According to PET-OMat-S (machine-learned potential), YIrRh$_2$C (P4/mmm, no. 123) has a bulk modulus B$_0$ of 206 GPa.